indium zinc oxide (amorphous, 1 In per 1 Zn), O atom (bonded to 2 In and 2 Zn; 3.93 Å from the defect) at interstitial H (charge +1; as a hydroxyl; nearest metals Zn at 2.2 Å, In at 2.6 Å, In at 2.7 Å, In at 2.7 Å and In at 2.9 Å) | HSE06 on r2SCAN geometries (remark: such values missed their lab check; a learned potential made the glass) | C_Q(¹⁷O) 1.97 MHz
amorphous multicomponent oxide with In, Ga and Zn cations in a mole ratio of 2:1:2, O atom (bonded to 1 In and 2 Ga; to 2 In and 2 Ga without the defect; 3.69 Å from the defect) at interstitial H (charge -1; as H on metal; nearest metals In at 1.8 Å, In at 2.2 Å, Ga at 2.7 Å, Zn at 2.8 Å and Ga at 2.9 Å) | HSE06 on r2SCAN geometries (remark: such values missed their lab check; a learned potential made the glass; usually not the lowest form at this charge) | C_Q(¹⁷O) 5.52 MHz